Simulation summary

When the reaction N-H* + MoCl5 → N-MoCl4* + HCl on a-Si3N4 with 4.3 NH2/nm² and 4.3 NH/nm² (1.16 nm² cell) is calculated with HSE06-D3(BJ)//r2SCAN+rVV10 (remark: r2SCAN+rVV10 missed its lab check on barriers; includes a surface proton's move; its edge-sharing tetrahedra may be unusually reactive; one patch of a glass that a learned potential made; the slab has a lower form), the activation barrier relative to the adsorbed state is 1.56 eV.
When the reaction BuPO3H2 → O2P(OH)Bu* + H* (by O-H scission; BuPO3H2 = butylphosphonic acid) on bare (110) face of molybdenum (1.12 nm² cell) is calculated with optB88-vdW//r2SCAN+rVV10 (remark: r2SCAN+rVV10 missed its lab check on barriers), the activation barrier relative to the adsorbed state is 0.14 eV and the transition-state energy relative to the separated reactants is -1.70 eV.
We ran r2SCAN+rVV10 on the etch step (*Si)SiI3 + H(g) → *Si• + SiHI3(g) (H• breaking the last Si-Si back bond) on Si(111), with one H on each top Si atom (1.15 nm² cell) (remark: this method missed its lab check on barriers; no saddle was found; semilocal DFT tends to lower or remove radicals' barriers; the barrier from the intact adsorbed state is unknown) and found that its activation energy from the initial state is 0.00 eV and its E_a,overall (largest rise from any state to a later one, incl. desorption) is 0.41 eV.
We ran rev-vdW-DF2//r2SCAN+rVV10 on the etch step CH2F2(g) → CH2F (on 1 O) + F (on 1 Zr) (CH2F2 breaking its C-F bond) on ZrO2(-111) (monoclinic, clean surface) (1.33 nm² cell) (remark: not checked against measurements) and found that its E_a (from the adsorbed state) is 1.29 eV, its transition-state energy relative to the separated reactants is 0.63 eV, its reverse activation barrier is 2.57 eV and its overall barrier height (largest energy of any state relative to any preceding state) is 1.29 eV.
When the reaction SiH2Cl2(g) → SiH2Cl* + Cl* (dissociative adsorption; SiH2Cl goes to the Ge atom and Cl to the Sn atom) at the two atoms of one dimer (bare Ge and bare Sn) on otherwise H-terminated Ge(001)-(2×1) (2.56 nm² cell) is calculated with rev-vdW-DF2//r2SCAN+rVV10 (remark: r2SCAN+rVV10 missed its lab check on barriers; a barrierless path may exist), the E_a from the adsorbed state is 0.70 eV, the transition-state energy relative to the separated reactants is 0.31 eV, the barrier for the reverse reaction is 1.39 eV and the energetic span δE, max(E_j − E_i) with state j after state i is 0.70 eV.
When the reaction RuCpEt(CO)2 → C9H9O2Ru* + H* (by C-H scission; RuCpEt(CO)2 = dicarbonyl(cyclopentadienyl)(ethyl)ruthenium) on bare Cu(111) (0.88 nm² cell) is calculated with r2SCAN+rVV10 (remark: this method missed its lab check on barriers; a lower path may exist), the activation barrier relative to the adsorbed state is 1.19 eV and the transition-state energy relative to the separated reactants is 0.34 eV.
When the reaction SiH4(g) + H* → SiH3* + H2(g) (exchange with a surface group; the molecule's H atom bonds to the surface group's H atom, and the rest of the molecule stays on the surface) at a surface P atom on H-passivated GaP(001) with a 2×2 reconstruction (one H on each dimer, 1.18 nm² cell) is calculated with HSE06-D3(BJ)//r2SCAN+rVV10 (remark: not checked against measurements), the E_a from the adsorbed state is 1.43 eV, the transition-state energy relative to the separated reactants is 1.06 eV, the reverse activation energy from the adsorbed products is 0.80 eV and the E_a,overall incl. desorption (largest energy increase from any state to a later one) is 1.43 eV.
When the reaction O-H* + Ru(cymene)(chd) → O-Ru(cymene)(chd·H)* (Ru(cymene)(chd) = (1,3-cyclohexadiene)(p-cymene)ruthenium) on methylated amorphous SiO2 with 2.8 Si-CH3/nm² and 1.4 OH/nm² (model of SiOCH) (1.45 nm² cell) is calculated with r2SCAN+rVV10 (remark: this method missed its lab check on barriers; a lower path may exist; one patch of a glass that a learned potential made; the slab may have a lower form), the activation barrier relative to the adsorbed state is 0.94 eV and the transition-state energy relative to the separated reactants is 0.00 eV.
When the reaction SiMe3(NHSiMe3) → C6H18NSi2* + H* (by C-H scission, with the H going to the surface's N; SiMe3(NHSiMe3) = hexamethyldisilazane) on bare TiN(100) (1.16 nm² cell) is calculated with rev-vdW-DF2//r2SCAN+rVV10 (remark: r2SCAN+rVV10 missed its lab check on barriers), the activation barrier relative to the adsorbed state is 1.10 eV and the transition-state energy relative to the separated reactants is 0.33 eV.
We ran RPBE//r2SCAN+rVV10 on the reaction H* + H* → H2(g) (recombinative desorption) at the two atoms of one dimer (Si-H and Si-H) on H-passivated Si0.5Ge0.5(001) with a 2×1 reconstruction (2.46 nm² cell) (remark: r2SCAN+rVV10 missed its lab check on barriers; one random arrangement of the alloy) and found that its activation energy is 2.49 eV and its reverse activation energy from the adsorbed products is 0.73 eV.
When the reaction AsH3(g) → AsH2* + H* (dissociative adsorption) at the two atoms of one dimer (bare Ge and bare Ge) on otherwise H-terminated Ge(001)-(2×1) (2.56 nm² cell) is calculated with rev-vdW-DF2//r2SCAN+rVV10 (remark: r2SCAN+rVV10 missed its lab check on barriers), the E_a from the adsorbed state is 0.67 eV, the transition-state energy relative to the separated reactants is 0.06 eV and the barrier for the reverse reaction is 1.60 eV.
When the reaction O-H* + (O)2Hf(NEtMe)2* → (O)3Hf(NEtMe)* + HNEtMe (later ligand exchange; following O-H* + Hf(NEtMe)4 → O-Hf(NEtMe)3* + HNEtMe and then O-H* + O-Hf(NEtMe)3* → (O)2Hf(NEtMe)2* + HNEtMe; the grafted Hf is bonded to three O of the surface) on hydroxylated monoclinic HfO2(-111), with 2.3 terminal OH and 2.3 bridging OH per nm² (1.31 nm² cell) is calculated with rev-vdW-DF2//r2SCAN+rVV10 (remark: r2SCAN+rVV10 missed its lab check on barriers; a lower path may exist), the activation energy is 1.09 eV, the reverse activation energy from the adsorbed products is 0.46 eV and the E_a,overall incl. desorption (largest energy increase from any state to a later one) is 2.25 eV.
When the reaction Si-C + H2O → Si-OH + H-C of one molecule with one Si-C bond in hydrogen-free a-SiOC containing 9 at.% carbon (Si42C10O64 cell) (at the bond with the lowest transition state found) is calculated with rev-vdW-DF2 on r2SCAN+rVV10 geometries (remark: barely checked against measurements; the glass is a bond-switching model; probably about 0.2 eV too low, to judge by coupled cluster on molecules), the activation energy E_a from the lowest-energy pre-reaction state at the bond is 0.80 eV.
We ran rev-vdW-DF2 on r2SCAN+rVV10 geometries on the reaction P=O + HF → P(F)-OH of one molecule with one P=O bond in amorphous phosphosilicate with a 1:8 phosphorus-to-silicon atom ratio (represented by Si32P4O74) (at the bond with the lowest transition state found) (remark: barely checked against measurements; the glass is a bond-switching model; probably about 0.2 eV too low, to judge by coupled cluster on molecules) and found that its activation energy E_a from the lowest-energy pre-reaction state at the bond is 0.50 eV.
We ran r2SCAN+rVV10 on the reaction RuO4 → RuO3(H)* + O(H)* (in which its Ru-O bond parts, with what it took from the surface in brackets) on H/4H-SiC(0001) (one H on every first-layer Si) (0.98 nm² cell) (remark: this method missed its lab check on barriers; on the hexagonally stacked one of this polytype's two terraces) and found that its activation barrier relative to the adsorbed state is 0.50 eV, its transition-state energy relative to the separated reactants is 0.22 eV and its largest barrier from a minimum on the path itself is 1.80 eV.
When the etch step CH3Cl(g) → CH3 (on 3 Nb) + Cl (on 3 Nb) (CH3Cl breaking its C-Cl bond) on Nb(110) at zero adsorbate coverage (1.23 nm² cell) is calculated with r2SCAN+rVV10 (remark: not checked against measurements; a structure isn't fully relaxed), the E_a from the adsorbed state is 0.02 eV, the transition-state energy relative to the separated reactants is -0.84 eV and the reverse activation barrier, E_a,rev is 3.35 eV.